Cu diffusion along the Σ5 (310)[001] symmetric tilt grain boundary in fcc Au | PBEsol (remark: the same calculation in r2SCAN missed its lab check) | ΔE$_{seg}$ (reference: most stable solute site in bulk Au, negative = segregation favored) -0.26 eV